Calculated properties

Compound & Space group & Functional & Theoretical direct gap E$_{g}$,dir [eV] & Hole effective mass (harmonic mean over directions) [m0] \\
\hline
Cs2InSb & P21/m & DFT-HSE06 & 0.802 & 1.257 \\